DFT results

Calculations on Ge$_{4}$W$_{3}$N$_{9}$ (space group P$\bar{6}$m2, #187) with r2SCAN yield a contrast of the reflectance between polarisations at 555 nm of 3 points.
Calculations on Rb$_{12}$BaSn$_{5}$I$_{12}$ (space group P3m1, #156) (wavelength: 555, thickness: 200) with r2SCAN yield a contrast of the reflectance between polarisations at 555 nm of 2 points.
With r2SCAN+rVV10, we obtain for CaY$_{3}$Te$_{4}$ (space group Pm$\bar{3}$m, #221) a contrast of the reflectance between polarisations at 555 nm of 0 points.
With r2SCAN, we obtain for Sc$_{7}$Ti$_{2}$TaN$_{10}$ (space group C2/m, #12) a contrast of the reflectance between polarisations at 555 nm of 8 points.
With r2SCAN, we obtain for Cs$_{8}$Te (space group I4/m, #87) a contrast of the reflectance between polarisations at 555 nm of 2 points.
Calculations on Cs2NaCu5Se6 (space group P-4m2) with r2SCAN yield a contrast of the reflectance between polarisations at 555 nm of 2 points.
With r2SCAN, we obtain for MgScS$_{2}$ (space group Fd$\bar{3}$m, #227) a contrast of the reflectance between polarisations at 555 nm of 0 points.
With r2SCAN, we obtain for MgHf2N3 (space group Pnma) a contrast of the reflectance between polarisations at 555 nm of 46 points.
With r2SCAN, we obtain for Heusler Co$_{2}$FeGa a contrast of the reflectance between polarisations at 555 nm of 0 points.
Calculations on Cu$_{11}$Zn$_{3}$GeS$_{15}$ (space group Cm, #8) with r2SCAN yield a contrast of the reflectance between polarisations at 555 nm of 1 points.
With r2SCAN, we obtain for Sr$_{21}$La$_{6}$O$_{26}$ (space group Immm, #71) a contrast of the reflectance between polarisations at 555 nm of 5 points.
Calculations on Sr$_{7}$LaTa$_{6}$V$_{2}$O$_{24}$ (space group R32, #155) (wavelength: 555, thickness: 200) with r2SCAN yield a contrast of the reflectance between polarisations at 555 nm of 4 points.
With r2SCAN, we obtain for Sc$_{5}$N$_{4}$F (space group I4/m, #87) a contrast of the reflectance between polarisations at 555 nm of 7 points.
Calculations on Cs$_{8}$Sb (space group I4/m, #87) with r2SCAN yield a contrast of the reflectance between polarisations at 555 nm of 11 points.
Calculations on Ti$_{7}$Si$_{4}$N$_{13}$ (space group R$\bar{3}$m, #166) with r2SCAN yield a contrast of the reflectance between polarisations at 555 nm of 1 points.
Calculations on Cs$_{7}$B$_{12}$H$_{12}$ (space group Pm$\bar{3}$, #200) (wavelength: 555, thickness: 200) with r2SCAN yield a contrast of the reflectance between polarisations at 555 nm of 0 points.
With r2SCAN, we obtain for Mg2Zr6CN7 (space group Fm-3m) a contrast of the reflectance between polarisations at 555 nm of 0 points.
With r2SCAN+rVV10, we obtain for Ca2Y4Te5Cl2 (space group R-3m) a contrast of the reflectance between polarisations at 555 nm of 17 points.
With r2SCAN, we obtain for Cs$_{3}$KGe (space group I$\bar{4}$3m, #217) (wavelength: 555, thickness: 200) a contrast of the reflectance between polarisations at 555 nm of 0 points.
Calculations on CsBaBi$_{2}$O$_{6}$ (space group Fm$\bar{3}$m, #225) with r2SCAN+rVV10 yield a contrast of the reflectance between polarisations at 555 nm of 0 points.
Calculations on Tb$_{12}$P$_{3}$Se$_{10}$ (space group R$\bar{3}$m, #166) with r2SCAN yield a contrast of the reflectance between polarisations at 555 nm of 4 points.
With r2SCAN, we obtain for Ca$_{2}$Th$_{4}$P$_{5}$ (space group I4/mmm, #139) a contrast of the reflectance between polarisations at 555 nm of 1 points.
With r2SCAN, we obtain for KW3S3 (space group P63/m) a contrast of the reflectance between polarisations at 555 nm of 8 points.
Calculations on K$_{2}$MgSb (space group P4/nmm, #129) with r2SCAN yield a contrast of the reflectance between polarisations at 555 nm of 1 points.
Calculations on CuZnS2 (space group I-42d) with r2SCAN yield a contrast of the reflectance between polarisations at 555 nm of 2 points.
With r2SCAN, we obtain for Cu$_{12}$MgAl$_{3}$S$_{15}$Cl (space group R3m, #160) a contrast of the reflectance between polarisations at 555 nm of 9 points.
Calculations on Ti3O4F (space group Immm) with r2SCAN yield a contrast of the reflectance between polarisations at 555 nm of 82 points.
With r2SCAN+rVV10, we obtain for La$_{4}$Mg$_{2}$N$_{4}$S (space group P$\bar{3}$m1, #164) a contrast of the reflectance between polarisations at 555 nm of 8 points.
With r2SCAN+rVV10, we obtain for K$_{3}$BaBi$_{4}$O$_{12}$ (space group Im$\bar{3}$m, #229) a contrast of the reflectance between polarisations at 555 nm of 0 points.
With r2SCAN, we obtain for Cs4K3GaAs2 (space group C2/m) (wavelength: 555, thickness: 200) a contrast of the reflectance between polarisations at 555 nm of 9 points.
Calculations on Al$_{5}$SiAs$_{4}$ (space group I$\bar{4}$, #82) with r2SCAN yield a contrast of the reflectance between polarisations at 555 nm of 0 points.
With r2SCAN, we obtain for Ca$_{6}$Ta$_{7}$N$_{14}$ (space group R$\bar{3}$, #148) a contrast of the reflectance between polarisations at 555 nm of 9 points.